{"compound": "MnScTiO5", "space_group": "P4mm", "method": "r²SCAN+U", "calculated VBM–CBM gap [eV]": 0.00}
{"compound": "BaMo₂O₆", "space_group": "Cmce", "method": "r2SCAN", "calculated VBM–CBM gap [eV]": 0.00}
{"compound": "cuprous ferrite (CuFeO₂)", "space_group": "I4₁/a", "experiment": "CuFeO2 (delafossite, R-3m): band gap = 1.5 eV", "method": "HSE06", "calculated VBM–CBM gap [eV]": 2.55}
{"compound": "Al₅N₆", "space_group": "Imm2", "method": "HSE06", "calculated VBM–CBM gap [eV]": 1.49}
{"compound": "NiW2O7", "space_group": "Pnna", "method": "r²SCAN+U+rVV10", "calculated VBM–CBM gap [eV]": 2.68}
{"compound": "Ag₂At₄Cd", "space_group": "I4̄2m", "method": "HSE06", "calculated VBM–CBM gap [eV]": 1.79}
{"compound": "Ag₄O₁₂Sb₃Ta", "space_group": "R3m", "method": "HSE06", "calculated VBM–CBM gap [eV]": 2.26}
{"compound": "CdGeNa₂S₄", "space_group": "Pc", "method": "HSE06 with spin-orbit coupling", "calculated VBM–CBM gap [eV]": 3.50}
{"compound": "GdTa3O9", "space_group": "P21/m", "method": "HSE06", "calculated VBM–CBM gap [eV]": 4.88}
{"compound": "Lu₂O₄Sn", "space_group": "P2₁/c", "method": "r²SCAN+rVV10", "calculated VBM–CBM gap [eV]": 1.42}
{"compound": "ordered Rb₀.₅Li₀.₅NO₃", "space_group": "I4̄2d", "method": "evGW0", "calculated VBM–CBM gap [eV]": 8.71}
{"compound": "Ti7Mn8Al", "space_group": "Pm-3m", "method": "r2SCAN", "calculated VBM–CBM gap [eV]": 0.00}
{"compound": "Zr6NS8O33F9", "space_group": "P1", "method": "HSE06", "calculated VBM–CBM gap [eV]": 2.92}
{"compound": "BaGeO2(SO4)", "space_group": "P-1", "method": "r2SCAN", "calculated VBM–CBM gap [eV]": 3.44}
{"compound": "GeHfOs₂", "space_group": "Fm3̄m", "method": "r²SCAN+rVV10", "calculated VBM–CBM gap [eV]": 0.00}
{"compound": "BaSnTe₆Tl₈", "space_group": "I4/m", "method": "r²SCAN+rVV10", "calculated VBM–CBM gap [eV]": 0.64}
{"compound": "KNiO2", "space_group": "C2/m", "method": "r2SCAN", "calculated VBM–CBM gap [eV]": 0.79}
{"compound": "RbAgSnBi2", "space_group": "P3m1", "method": "r2SCAN", "calculated VBM–CBM gap [eV]": 0.00}
{"compound": "B₈Ni₈Sr₃", "space_group": "C2/m", "method": "r2SCAN", "calculated VBM–CBM gap [eV]": 0.00}
{"compound": "KO₂Ti", "space_group": "P4₁2₁2", "method": "HSE06", "calculated VBM–CBM gap [eV]": 1.57}
{"compound": "O₆WZn₃", "space_group": "R3̄", "method": "HSE06", "calculated VBM–CBM gap [eV]": 3.90}
{"compound": "LiAlH4", "space_group": "Pban", "method": "HSE06", "calculated VBM–CBM gap [eV]": 4.00}
{"compound": "CrMoN₂", "space_group": "R3m", "method": "HSE06", "calculated VBM–CBM gap [eV]": 0.00}
{"compound": "CoF2", "space_group": "P42/mnm", "method": "HSE06", "calculated VBM–CBM gap [eV]": 5.03}
{"compound": "LiNbO3-type FeO₃Sc", "method": "HSE06", "calculated VBM–CBM gap [eV]": 4.01}
{"compound": "Na₄SiTe₄", "space_group": "P4̄3m", "method": "SCAN", "calculated VBM–CBM gap [eV]": 0.56}
{"compound": "Ge₄Sb₂Sn₃Te₁₀Zn₁₁", "space_group": "I4̄m2", "method": "HSE06", "calculated VBM–CBM gap [eV]": 0.29}
{"compound": "NaMgSi3N5", "space_group": "P21", "method": "r2SCAN", "calculated VBM–CBM gap [eV]": 4.36}
{"compound": "CaB2O4", "space_group": "Pa-3", "system": "start: r²SCAN", "method": "GW (G0W0 from r²SCAN)", "calculated VBM–CBM gap [eV]": 10.15}
{"compound": "CdCu₂Se₂SiTe₂", "space_group": "Fmm2", "method": "HSEsol", "calculated VBM–CBM gap [eV]": 1.18}
{"compound": "yttrium fluoride (YF₃)", "space_group": "Cmcm", "method": "HSE06", "calculated VBM–CBM gap [eV]": 9.89}
{"compound": "AgF₂MoO₄P", "space_group": "P1̄", "method": "r²SCAN+rVV10", "calculated VBM–CBM gap [eV]": 0.00}